Calculated properties

Mn-for-Ti substitution at the (101) twin interface in TiSi$_{2}$ with the C54 structure, one solute atom per 0.80 nm², with a the shortest axis and c the longest by PBEsol (remark: not checked against measurements) → segregation energy at the most stable site, relative to a substitutional site in bulk TiSi$_{2}$ (negative = favorable segregation) -0.13 eV
Ru_Ti at the coincidence-site interface between C54 TiSi$_{2}$(001) and bilayer graphene, substituting on the most open Ti site, one solute atom per 0.59 nm², matched at 1:4 surface cells, rotated by 0.1°, graphene strained by -2.8% and -3.4%, with a the shortest axis and c the longest by r2SCAN+rVV10 (remark: not checked against measurements; an idealized interface, with no sites tried inside the graphene) → segregation energy relative to a substitutional site in bulk TiSi$_{2}$ (negative = favorable segregation) -0.29 eV